First-principles data

We ran PBE0-D3(BJ) on gaseous TiCpH(NMe2)2 and found that its minimum Ti-C distance from the central atom to a ligand is 2.349 Å, its r_max(Ti–C), central atom to ligand is 2.393 Å, its r(Ti-H) between the central atom and the ligand is 1.713 Å, its minimum Ti-N distance from the central atom to a ligand is 1.883 Å, its r_max(Ti–N), central atom to ligand is 1.907 Å and its IAO charge on the central Ti is 1.18 e.

We ran optB88-vdW//rev-vdW-DF2 on Rh7B3 in P63mc, no. 186 (remark: not checked against measurements) and found that its E_form is -0.21 eV per atom.

When the gas-phase dissociative electron attachment e⁻ + AlCl2(hfac) → AlCl(hfac)⁻ + Cl (hfac: hexafluoroacetylacetonato) is calculated with B2GP-PLYP-D3(BJ)//ωB97X-D3(BJ) (remark: not checked against measurements; a ground state's spin is unsure), the thermodynamic energy threshold E_thr at 0 K is 2.71 eV.

When the reaction Al* + 3 F* + HBr(g) → Al vacancy + AlF2Br(g) + HF(g) at a top Al atom (originally bonded to 3 O and 3 F) on fluorinated α-Al2O3(0001), with 15.3 F per nm² (1.37 nm² cell) is calculated with rev-vdW-DF2//r2SCAN+rVV10 (remark: r2SCAN+rVV10 missed its lab check on which materials etch), the overall energy of reaction per atom etched is 4.25 eV.

When the reaction SiCl2OC(CH3)(CHC(CH3)(O))* → acac* + SiCl2* on Si-terminated IrSi(011) (axes b < a < c) (acac: acetylacetonate) is calculated with rev-vdW-DF2 (remark: this method missed its lab check), the reaction barrier measured from the adsorbed reactant is 0.78 eV.

When an O atom (bonded to 1 In, 1 Ga and 1 Zn at 1.82 to 2.17 Å) in InGaZnO4 in a low-density amorphous state at 4.75 g/cm³ (non-defective cell, melt-quench realization 5) is calculated with r2SCAN with semicore states (remark: such values missed their lab check; a learned potential made the glass), the nuclear quadrupole coupling constant C_Q of ¹⁷O is 3.91 MHz.

When an O atom (bonded to 1 Ga and 3 Zn; 3.39 Å from the defect) at an O vacancy holding one H (charge -1; as H on metal; the missing O was bonded to 1 In and 2 Zn; nearest metals Zn at 1.9 Å, Zn at 2.3 Å, Zn at 2.9 Å, In at 2.9 Å and Zn at 3.3 Å) in amorphous InGaZnO_x (In/Ga/Zn molar ratio 1/1/2) is calculated with DFT (r2SCAN) (remark: not checked against measurements; a learned potential made the glass; it may ionize in a larger cell; metals trap two of the electrons, and in HSE06 such forms are almost never as stable as charge +1; includes a lasting rearrangement of the glass; without the cell's charged background, about 0.2 eV higher per unit of positive charge; with the core hole its sign may differ), the O 1s BE shift (initial state only) vs. mean O BE of the defect-free film is 0.22 eV and the O 1s binding energy shift without final-state effects, relative to the same atom in the absence of the defect is 0.21 eV.

We ran DFT (r2SCAN) on the Mo interstitial in ordered Ga0.125Al0.875N in Cm, no. 8 (atomically ordered alloy) (remark: the guest may have taken a host atom's site) and found that its r_min(Mo–N), charge state q = +5 is 1.91 Å.

When SiF4 adsorbed on hydroxylated bixbyite Y2O3(111), with 3.1 bridging OH per nm² (coverage 0.52 per nm², intact) is calculated with ωB97M-V//r2SCAN+rVV10 (remark: not checked against measurements), the Ead (negative values indicate attraction to the surface) is -2.59 eV.

When an In atom (bonded to 4 O at 2.05 to 2.10 Å) in amorphous InGaZnO_x (In/Ga/Zn molar ratio 4/1/1) (non-defective cell, melt-quench realization 3) is calculated with HSE06 on r2SCAN geometries (remark: such values missed their lab check, which had only other elements; a learned potential made the glass), the ¹¹⁵In quadrupolar coupling constant C_Q is 69 MHz.

We ran PBEsol (partly with r2SCAN force constants) + T-matrix and Boltzmann transport on the Mg interstitial in diamond cubic elemental silicon (defect charge +2, concentration 1e20 cm⁻³, carrier-phonon scattering not included) (remark: the same calculation in r2SCAN missed its lab check on dopants that give free carriers) and found that its avg. phonon-defect relaxation rate 1/τ_def (f = 1 THz) is 0.044 ns⁻¹, its avg. phonon-defect relaxation rate 1/τ_def (f = 1.5 THz) is 0.26 ns⁻¹, its avg. phonon-defect relaxation rate 1/τ_def (f = 2 THz) is 1.0 ns⁻¹, its avg. phonon-defect relaxation rate 1/τ_def (f = 3 THz) is 15 ns⁻¹, its avg. phonon-defect relaxation rate 1/τ_def (f = 4 THz) is 56 ns⁻¹ and its avg. phonon-defect relaxation rate 1/τ_def (f = 6 THz) is 120 ns⁻¹.

We ran DFT (r2SCAN) on Ge-doped GaN (P63mc, 1.39% of N sites substituted, 6.1×10²⁰ cm⁻³) (neutral dopants arranged periodically, cell fixed to the undoped r2SCAN cell) (remark: not checked against measurements) and found that its direction-averaged linear strain of the lattice at zero stress is 0.365 %, its relative change in lattice parameter c on relaxing the cell is 0.492 %, its lattice strain perpendicular to the c axis upon cell relaxation is 0.301 %, its doping-induced linear strain coefficient β (ε = βN) is 5.98 Å³ and its calculated strain-only band gap change ΔEg on doping is -0.080 eV.

When the aqueous cleavage of the Si-N bond of Si(OH)F2-NHSiH3 (a cluster model of silicon nitride) by HF (3 further explicit waters, etchant at 1 mol/L, associative path) is calculated with PBE0-D3(BJ)/SMD//B3LYP-D4 (remark: this method missed its lab check; the change with temperature is unreliable; ωB97M-V's Si-N barriers are far below those from measured etch rates), the decadic logarithm of the Eyring–Polanyi rate per bond in s⁻¹ at 80 °C with etchant at 1 mol dm⁻³ is 6.0.

We ran transition-state theory on rev-vdW-DF2//r2SCAN+rVV10 on the reaction Ru(tmm)(CO)3 → C7H5O3Ru* + H* (by C-H scission; Ru(tmm)(CO)3 = tricarbonyl(trimethylenemethane)ruthenium) at a full inhibitor layer of acetylacetone (enol) (bound by Hacac → C5H7O2* + ½ H2; 2.4 per nm²) on Pt(111) (clean surface) (surface cell area 1.67 nm², p = 10 Pa) (remark: not checked against measurements; assumes that the H is carried off; with estimated vibrations) and found that its log10(net TOF / s⁻¹) at 150 °C, without competing reactions is -28.7, its log10(net TOF / s⁻¹) at 250 °C, without competing reactions is -23.6 and its log10(net TOF / s⁻¹) at 350 °C, without competing reactions is -20.1.

We ran rev-vdW-DF2//r2SCAN+rVV10 on HfCp(NMe2)3 adsorbed on amorphous HfO2 with 6.7 OH per nm² (adsorbed as the whole molecule, 0.84 per square nanometre) (remark: not checked against measurements; one small patch, and a learned potential made the glass; at best metastable, as a reacted form is lower in r2SCAN+rVV10; a bond of the surface opens) and found that its Ead (negative values indicate attraction to the surface) is -1.25 eV.

We ran ωB97X-D3(BJ) on the gas-phase conversion of AlH(CH3)2 to Al(NH2NH)(CH3)2 via protonolysis by N2H4 with release of H2 and found that its ΔSr(T = 298 K, P = 1 bar) is -48.6 J/(mol K) and its ΔZPE_rxn is -15.7 kJ mol⁻¹.

When an As atom (in AsH2; bonded to 2 H, and to Si and Ti of the surface) of reacted AsH3 (split into AsH2 (on Si and Ti) and H (on Si and Ti)) on clean C54 TiSi2(001) surface (surface coverage 0.64 nm⁻²) is calculated with RPBE ΔSCF on r2SCAN+rVV10 geometries (remark: its lab check passed, but had no case like this; the thin slab distorts; the surface is metastable, as it has a lower form; its calibration, in a metal, may not carry over; other products may be lower), the As 3d5/2 XPS peak position on a Fermi-referenced binding-energy scale calibrated with one measured line is 41.82 eV.

When gaseous GeMe3I⁺ (doublet, cation of: iodotrimethylgermane) is calculated with ωB97X-D3(BJ), the r(Ge-C) (center to ligand) is 1.923 Å, the R_Ge–I is 2.723 Å, the smallest C–Ge–C bond angle is 117 degrees, the widest C–Ge–C angle is 118 degrees, the smallest C–Ge–I bond angle is 96 degrees and the largest C–Ge–I bond angle is 101 degrees.

We ran RPBE//rev-vdW-DF2 on the reaction TiCpCl2* → TiCl2* + (Cp)* on Al-terminated γ-TiAl(110) (remark: may include the slab's own magnetism) and found that its reaction barrier measured from the adsorbed reactant is 1.37 eV.

We ran PBEsol (partly with r2SCAN force constants) + T-matrix and Boltzmann transport on W on B's site in cubic BAs in F-43m (charge -1, W relaxed off the site, like an interstitial beside a vacancy, no free-carrier scattering, 1e20 defects/cm³) (remark: the same calculation in r2SCAN missed its lab check on dopants that give free carriers; rough, as its electronic state depends on the k-points; sensitive to a small gap between the defect's levels) and found that its lattice thermal conductivity at room temperature with a boundary scattering length of 20 nm is 12.2 W/(m·K), its lattice thermal conductivity at room temperature with a boundary scattering length of 100 nm is 21.0 W/(m·K) and its lattice thermal conductivity at room temperature with a boundary scattering length of 1000 nm is 29.2 W/(m·K).

We ran DFT (r2SCAN) on wurtzite ZnO with 8.33% Ca on the cation sublattice (zero pressure, one Zn44Ca4O48 SQS) (remark: the same calculation in r2SCAN+rVV10 missed its lab check) and found that its ε∞ perpendicular to c is 4.16 and its εzz^∞ (z ∥ c) is 4.22.

When an O atom (bonded to 2 In and 1 Zn; 3.04 Å from the defect) at an O vacancy holding two H (charge +2; as one H on metal and a hydroxyl; the missing O was bonded to 2 Ga and 1 Zn; nearest metals Ga at 1.8 Å, Ga at 1.9 Å, Zn at 2.1 Å, Ga at 2.5 Å and Ga at 3.7 Å) in amorphous InGaZnO_x (In/Ga/Zn molar ratio 2/1/1) is calculated with HSE06 on r2SCAN geometries (remark: such values missed their lab check; a learned potential made the glass), the nuclear quadrupole coupling constant C_Q of ¹⁷O is 5.91 MHz.

We ran r2SCAN+rVV10//rev-vdW-DF2 on Mo(N(CH3)2)2 adsorbed on Si-terminated hexagonal MoSi2(10-11) (remark: the same calculation in rev-vdW-DF2 missed its lab check) and found that its formation energy referenced to solid Mo and gas-phase CH4, NH3 and H2 is 2.82 eV.

When gaseous SiF3(OtBu) (name: (tert-butoxy)trifluorosilane) is calculated with ωB97M-V without VV10//ωB97X-D3(BJ) (remark: not checked against measurements), the average static electronic dipole polarizability is 11.1 Å³.

We ran HSE06 on r2SCAN+rVV10 geometries on zb-AlN:Zn,V with Zn on 8.33% and V on 4.17% of cation sites (zero pressure, one Al42Zn4V2N48 SQS) (remark: this method missed its lab check) and found that its calculated bandgap energy (counting any defect levels) is 1.47 eV.

We ran CCSD(T) with measured sublimation enthalpies on the reaction Ru(cymene)(chd)(g) + 16 NH3(g) → Ru(s) + 16 HCN(g) + 27 H2(g) (chd: 1,3-cyclohexadiene, cymene: p-cymene) and found that its heat of reaction at 298 K (ΔH) is 28.15 eV.

When Mg(SH) → Mg + SH (gas phase) is calculated with r2SCAN-D4//ωB97X-D3(BJ) (remark: not checked against measurements), the BDE at 0 K is 2.24 eV.

When a substrate-free Hf0.5Zr0.5O2 film with a thickness of 2 cation layers, cut parallel to the (111) plane of the polar Pca21 crystal ([001] polar axis, Hf and Zr on alternating atomic planes, coverage per 45 Å² of 1 OH⁻ (positive face) and 1 H⁺ (negative face)) is calculated with r2SCAN+rVV10 (remark: not checked against measurements; sensitive to the arrangement of H), the difference in vacuum energy level, positively poled face minus negatively poled face is 0.39 eV and the ionisation energy minus that of the adsorbate-free film (taken from the bulk valence band edge, mean of both sides) is -0.47 eV.

When a Ga atom (neighbours O at 1.87, 1.88 and 1.89 Å; H at 1.56 Å; nearest metal Ga at 2.97 Å; 1.56 Å from the defect) at an O vacancy holding one H (charge +1; as H on metal; the missing O was bonded to 1 In, 1 Ga and 2 Zn; nearest metals Ga at 1.7 Å, Zn at 2.1 Å, Zn at 2.3 Å, In at 2.8 Å and Ga at 3.5 Å) in amorphous InGaZnO_x (In/Ga/Zn molar ratio 1/3/2) is calculated with DFT (r2SCAN) (remark: such values missed their lab check; a learned potential made the glass), the nuclear quadrupole coupling constant C_Q of ⁷¹Ga is 17.8 MHz and the asymmetry parameter of the nuclear quadrupole interaction is 0.85.

We ran B2GP-PLYP-D3(BJ)//ωB97X-D3(BJ) on the gas-phase ion-pair formation e⁻ + Mg(allyl)2 → Mg(allyl)⁺ + allyl⁻ + e⁻ (remark: not checked against measurements) and found that its thermodynamic energy threshold E_thr at 0 K is 8.37 eV.

When the Ti interstitial in β-trisilicon tetranitride (μ_tot(q = +1) = 3 μB, μ_tot(q = 0) = 2 μB) is calculated with HSE06 + one-dimensional multiphonon theory (remark: one charge is never the lowest (negative U); the carrier changes its orbital on the way; from an extrapolated curve; other routes probably dominate; such values missed their lab check badly, and real capture can be far faster), the direct multiphonon-emission cross section for conduction-band electron capture at room temperature, q = +1 is 5.9e-18 cm², the direct multiphonon-emission cross section for conduction-band electron capture at 150 K, q = +1 is 1.1e-17 cm², the direct multiphonon-emission cross section for conduction-band electron capture at 450 K, q = +1 is 4e-18 cm², the Cn (300 K, direct multiphonon capture, defect charge q = +1 before capture) is 8.1e-11 cm³/s and the activation energy of the electron capture cross-section near 300 K, charge state +1 is -0.02 eV.

When the electron-induced heterolytic cleavage InHFCl → InFCl⁺ + H⁻ in the gas phase is calculated with CCSD(T)//ωB97X-D3(BJ) (remark: not checked against measurements), the thermodynamic energy threshold E_thr at 0 K is 10.71 eV.